1. tetragonal intermetallic W₆Mo(001) surface (No. 139), 11.0 Å film: r2SCAN nearest-neighbor distance averaged over all atoms 2.679 Å, film thickness t from the outermost nuclear positions 9.154 Å, shortest interatomic distance 2.641 Å
2. hexagonal intermetallic Ca₅Mg (No. 189): OFR2 DOS near EF (about ±0.4 eV) 1.101 states/eV per atom
3. stannite-type Cu₂GeHgTe₄(100) surface, 6.1 Å film: HSE06 calculated Eg 1.09 eV
4. hexagonal intermetallic CaNb₆Sn₆ (No. 191), bismuth dopant on a tin site (site 2 of 3), 1 in 18: PBEsol DOS near EF (about ±0.4 eV) 0.517 states/eV per atom